Relaxed structures from a DFT study of the aqueous cleavage of the Si-N bond of SiF3-NHBH2 (a cluster model of SiBN) by water; 3 further explicit waters

They can include metastable forms and fragments. Learned potentials proposed many of the starting structures.

The reactants' complex (1 B, 3 F, 11 H, 1 N, 4 O and 1 Si atoms, singlet), relaxed in B3LYP-D4 in a continuum of water:
21
pbc="F F F"
B 2.633 -0.423 -1.762
N 1.335 -0.503 -1.208
Si -0.117 -0.44 -2.057
F -0.693 1.029 -2.268
F 0.016 -1.049 -3.517
F -1.257 -1.244 -1.299
O 0.019 2.055 0.966
O 0.889 -0.472 1.664
O -1.689 -1.293 1.982
O -2.536 1.053 0.826
H 3.587 -0.447 -1.026
H 2.764 -0.334 -2.958
H 1.26 -0.56 -0.178
H 0.449 1.208 1.233
H 0.457 2.312 0.141
H -0.001 -0.85 1.885
H 1.462 -0.654 2.423
H -2.029 -1.327 2.889
H -2.087 -0.478 1.585
H -1.647 1.483 0.774
H -2.816 0.933 -0.094

The products' complex (1 B, 3 F, 11 H, 1 N, 4 O and 1 Si atoms, singlet), relaxed in B3LYP-D4 in a continuum of water:
21
pbc="F F F"
B -2.578 -1.899 -1.525
N -1.29 -1.78 -2.053
Si -0.828 0.672 1.309
F -2.232 -0.178 0.905
F -0.706 -0.173 2.708
F 0.629 1.499 1.725
O -1.677 2.1 1.29
O 3.275 1.204 1.309
O 2.335 0.187 -0.795
O -0.035 0.051 -0.043
H -2.817 -2.79 -0.746
H -3.428 -1.109 -1.859
H -0.557 -2.466 -1.885
H -1.145 2.881 1.498
H -1.051 -1.113 -2.783
H 3.717 0.566 1.892
H 2.38 1.341 1.691
H 2.414 0.812 -1.539
H 1.318 0.145 -0.504
H 2.837 0.593 0.026
H -0.561 -0.544 -0.617

An intermediate (1 B, 3 F, 11 H, 1 N, 4 O and 1 Si atoms, singlet), relaxed in B3LYP-D4 in a continuum of water:
21
pbc="F F F"
B 2.018 0.059 0.962
N 1.08 1.102 0.991
Si -0.617 1.186 1.42
F -0.711 -0.485 1.759
F -0.634 2.868 1.12
F -1.05 1.484 2.976
O -0.703 -2.634 0.11
O -1.385 -0.812 -1.552
O -1.836 0.963 0.265
O 0.74 0.199 -2.604
H 3.151 0.308 0.611
H 1.725 -1.067 1.276
H 1.451 2.01 0.713
H -1.101 -1.625 -0.99
H -0.587 -1.974 0.828
H -1.638 -0.104 -0.859
H -0.54 -0.455 -2.006
H -2.125 1.789 -0.154
H 1.209 0.648 -1.88
H 0.18 -3.007 -0.043
H 1.372 -0.456 -2.943

The products' complex (1 B, 3 F, 11 H, 1 N, 4 O and 1 Si atoms, singlet), relaxed in B3LYP-D4 in a continuum of water:
21
pbc="F F F"
B 0.275 -1.626 2.729
N 1.418 -1.445 1.963
Si 0.572 1.82 1.171
F 2.113 1.651 1.52
F 0.357 3.382 0.956
F -0.231 1.453 2.493
O -1.481 -0.806 -3.082
O -1.126 1.874 -2.537
O 0.098 1.061 -0.129
O -0.24 -1.352 -0.751
H 0.332 -1.485 3.929
H -0.765 -1.919 2.185
H 2.323 -1.202 2.358
H -0.978 -1.071 -3.867
H -1.362 0.173 -3.014
H -0.652 1.738 -1.689
H -0.854 -1.801 -0.149
H -0.023 0.045 -0.311
H -0.718 -1.265 -1.621
H -0.491 2.335 -3.106
H 1.435 -1.56 0.953

An intermediate (1 B, 3 F, 11 H, 1 N, 4 O and 1 Si atoms, singlet), relaxed in B3LYP-D4 in a continuum of water:
21
pbc="F F F"
B 2.643 0.653 -1.277
N 2.14 0.646 0.035
Si 1.028 -0.398 0.876
F 1.574 -1.711 1.687
F 1.143 0.523 2.285
F 0.733 -1.372 -0.474
O -2.385 -0.649 -0.822
O -0.673 -0.087 0.918
O -1.811 1.429 2.646
O -0.629 -0.978 -2.85
H 3.428 1.519 -1.592
H 2.312 -0.179 -2.083
H 2.492 1.398 0.627
H -1.868 -0.774 -1.662
H -2.828 -1.496 -0.656
H -1.707 1.097 3.553
H -1.374 -0.372 0.187
H -2.77 1.458 2.498
H -1.102 0.513 1.628
H 0.076 -1.048 -2.176
H -0.423 -0.172 -3.348

An intermediate (1 B, 3 F, 11 H, 1 N, 4 O and 1 Si atoms, singlet), relaxed in B3LYP-D4 in a continuum of water:
21
pbc="F F F"
B 1.286 -0.807 2.586
N 0.562 -0.098 1.543
Si 0.262 -1.34 -0.107
F 1.78 -0.946 -0.508
F 0.084 -2.376 -1.387
F 0.144 -2.539 0.987
O -0.996 -0.363 -0.462
O -2.545 -0.821 -2.579
O -0.726 2.397 -0.807
O 1.754 2.308 0.389
H 2.475 -0.931 2.468
H 0.682 -1.265 3.518
H -0.372 0.212 1.824
H -2.056 -0.718 -3.411
H -1.542 -0.596 -1.267
H -2.889 -1.728 -2.61
H 1.076 0.71 1.14
H -1.383 2.871 -0.275
H -0.906 1.445 -0.647
H 0.903 2.45 -0.092
H 2.407 2.135 -0.305
